First-principles data

With HISS, we obtain for an O vacancy near the o-Hf0.5Zr0.5O2(100)/a-Al2O3 interface (distance to interface 1 = 0.7 Å, in a-Al2O3, nearest neighbors 2 × Al, 1 × Hf) (remark: one site in one model; a lower structure may be missing; the same calculation in HSE06 missed its lab check) a transition level above valence band of orthorhombic Hf0.5Zr0.5O2 (+2/+1) of 5.10 eV.
Calculations on a single Fe adatom on the Ta(110) surface with r2SCAN+rVV10 (remark: functionals disagree on its spin) yield a distance to the nearest Ta atom (at the easiest hop's saddle) of 2.46 Å, a height above the clean surface's outermost atom (at the easiest hop's saddle) of 1.90 Å, a Bader charge (at the easiest hop's saddle) of -0.27 e and a magnitude of its Hirshfeld spin moment (at the easiest hop's saddle) of 2.93 μB.
Calculations on the reaction O-H* + O-AlMe2* → (O)2AlMe* + CH4 (later ligand exchange; following O-H* + AlMe3 → O-AlMe2* + CH4; the grafted Al is bonded to one O and one OH of the surface) on hydroxylated monoclinic HfO2 (-111) with terminal and bridging OH densities of 2.3 and 2.3 nm⁻² respectively (slab area 1.31 nm² per cell) with HSE06-D3(BJ)//r2SCAN+rVV10 yield a calculated gap of the thin slab with its surface states (before the step) of 5.36 eV, a highest occupied level of the slab (before the step, relative to vacuum) of -7.18 eV, a lowest unoccupied level of the slab (before the step, relative to vacuum) of -1.82 eV, a calculated gap of the thin slab with its surface states (at the transition state) of 5.39 eV, a calculated gap of the thin slab with its surface states (after the step, with any gaseous product gone) of 5.49 eV and a highest occupied level of the slab (after the step, with any gaseous product gone, relative to vacuum) of -7.51 eV.
Calculations on Gd on Zn's site in MgZnO2 (Pmc21) (an ordered alloy) with HSE06 yield a distance from the Gd atom to its nearest neighbour, O (charge +1) of 2.15 Å and a displacement of the Gd atom from the lattice site (charge +1) of 0.11 Å.
With PBEsol + Landauer transport, we obtain for Ni at the Σ = 9 (114)[1-10] symmetric tilt grain boundary in bcc W (W-site substitution, solute areal density 2.35 nm⁻²) (remark: the same calculation in r2SCAN missed its lab check on pure metals' clean boundaries; the functionals differ widely on the added resistance; may not be converged) a specific resistance added to the clean boundary's of 0.1 fΩ m², a specific resistance of 1.32 fΩ m², a mean electron reflection probability of 55.7 % and a Landauer conductance per area of 0.4218 ×10¹⁵ S/m².
Calculations on Mg on In's site next to a vacancy of In in bixbyite In2O3 (Ia-3) (on the In site with 6 O neighbours at a mean 2.18 Å and the In site with 6 O neighbours at a mean 2.19 Å, net spin 0 μB at charge -2 and 1 μB at charge -3, in a metastable form at charge -2) with DD-r2SCAN (remark: one charge is never the lowest (negative U); a lower electronic state was found; the pair isn't bound at some charges; one vibration describes it poorly; from an extrapolated curve; such barriers missed their lab check, and real ones can be far lower) yield a Marcus capture barrier (electron capture at charge -2) of 0.46 eV.
With r2SCAN+rVV10//rev-vdW-DF2, we obtain for the reaction Co(acac)3* → Co(CH3C(O)CHC(CH2)O)(acac)2* + H* on Co/Si-terminated CoSi(100) precovered with 14.1 Si per nm² (1.56 nm² cell, acac: acetylacetonate) (remark: the same calculation in rev-vdW-DF2 missed its lab check on clean surfaces' barriers; the surface itself rearranges; the energy of spin polarization is rev-vdW-DF2's; the slab's lower magnetic state isn't used) an activation barrier from the adsorbed reactant of 1.13 eV, an energy of the transition state relative to the gas-phase reactant of 0.27 eV and an energy of the transition state less that on the clean surface, both relative to the gas of 2.09 eV.
With r2SCAN+rVV10, we obtain for one Kr atom in TiSi2O6 (amorphous) (at one cell's bottleneck, in a ring of 4 Ti, 4 Si and 8 O atoms, centred 1.81 Å from the nearest atom of the undisturbed glass, closest contact Kr to O 2.78 Å, at the transition state) (remark: a learned potential made the glass; bonds of the glass change) a harmonic wavenumber of the guest with the glass held still (highest mode) of 180 cm-1 and a harmonic wavenumber of the guest with the glass held still (2nd highest mode) of 110 cm-1.
Calculations on perovskite-phase CaTiO3 with Nd occupying 1 of the Ca sites and Al occupying 1 of the Ti sites in 8 formula units (single SQS cell clamped at its stress-free shape and volume, P1 space group, pseudocubic setting with a ≤ b ≤ c, one domain, T = 0 K) with LDA (remark: the same calculation in r2SCAN+rVV10 missed its lab check; the perovskite cell's tilts and polarity may come from its cation order; the cell is polar, so this may be a frozen ferroelectric's response; r2SCAN+rVV10 overestimates undoped CaTiO3's permittivity) yield a mean static permittivity of 109, a static permittivity along a of 99.8, a static permittivity along b of 121 and a static permittivity along c of 106.
Calculations on a tellurium divacancy (V_Te–V_Te) in zinc-blende ZnTe (ground-state configuration in each charge state) with HSE06 (remark: it may have changed its form; not checked against measurements) yield a change in formation energy at +2% biaxial strain in the (001) plane in the most favourable orientation (charge 0) of 4 meV.
Calculations on an O atom (bonded to 2 In and 2 Zn; 3.12 Å from the defect) at an O vacancy (charge 0; the missing O was bonded to 3 In and 1 Zn; nearest metals In at 1.7 Å, Zn at 1.9 Å, In at 2.5 Å, In at 2.6 Å and In at 3.2 Å) in amorphous oxide with a metal composition of In:Ga:Zn = 2:1:3 with HSE06 on r2SCAN geometries (remark: such values missed their lab check; a learned potential made the glass; includes a lasting rearrangement of the glass) yield a quadrupole coupling C_Q of ¹⁷O of 1.36 MHz.
Calculations on Al in an interstitial position in rutile germanium dioxide (q = +3, n_def = 1 × 10²⁰ cm⁻³, no scattering by free carriers) with PBEsol (partly with r2SCAN force constants) + T-matrix and Boltzmann transport (remark: the same calculation in r2SCAN missed its lab check on dopants that give free carriers; the defect's scattering is probably a little low) yield a mean phonon-defect scattering rate from the force-constant change alone (1.5 THz) of 4.4 ns⁻¹, a mean phonon-defect scattering rate from the force-constant change alone (2 THz) of 15 ns⁻¹, a mean phonon-defect scattering rate from the force-constant change alone (3 THz) of 91 ns⁻¹, a mean phonon-defect scattering rate from the force-constant change alone (4 THz) of 250 ns⁻¹, a mean phonon-defect scattering rate from the force-constant change alone (6 THz) of 160 ns⁻¹ and a mean phonon-defect scattering rate from the force-constant change alone (8 THz) of 150 ns⁻¹.
With r2SCAN+rVV10, we obtain for the reaction SnCl2(g) → SnCl2* (addition to dangling bonds; the Sn atom bridges the two sites) at the two atoms of one dimer (bare Ge and bare Ge) on clean Ge(001)-(2×1) (periodic surface cell, 2.56 nm²) (remark: not checked against measurements) a reaction energy (from the separated reactants to the product) of -1.16 eV.
With HSE06, we obtain for interstitial oxygen near the interface between amorphous Hf0.5Zr0.5O2 and the underlying amorphous SiO2 (a-Hf0.5Zr0.5O2, 4.0 Å from interface 1, neighbours 3 Hf + 1 O at q = +2, 1 Hf + 1 Si at q = -2) (remark: one site in one model; its depth differs with its charge) a net spin moment (charge state -2) of 0.00 μB, a length of the O atom's shortest bond, to Si (charge state -2) of 1.579 Å and an intrinsic atomic orbital (IAO) charge of the O atom (charge state -2) of -0.87 e.
Calculations on an O atom (bonded to 2 Ga and 1 Zn; 2.39 Å from the defect) at interstitial H (charge +1; as a hydroxyl; nearest metals Ga at 2.4 Å, Ga at 2.4 Å, Ga at 2.4 Å, Ga at 2.5 Å and Ga at 2.9 Å) in amorphous GaZnO_x (Ga/Zn = 5/1) with LAK on r2SCAN geometries (remark: such values missed their lab check; a learned potential made the glass) yield a quadrupole coupling C_Q of ¹⁷O of 5.32 MHz.
With ωB97M-V/SMD//B3LYP-D4, we obtain for aqueous Si-N scission with H3PO4 as the etching species (SiF3-NHSi(CH3)3 cluster for SiCN) (3 extra explicit H2O, [etchant] = 1 M, associative alternative to the lowest pathway found) (remark: this method missed its lab check; rough, as a constrained structure stands in for a saddle; ωB97M-V's Si-N barriers are far below those from measured etch rates) a Gibbs energy barrier at 25 °C (largest rise from the reactants or any minimum reached first) of 63.5 kJ/mol.